Calculated properties

Within LC-ωPBE+SOC, Sr2AuP in R3m (on the lattice of Ba2AuP) is found to have a calculated electronic band gap of 5.23 eV.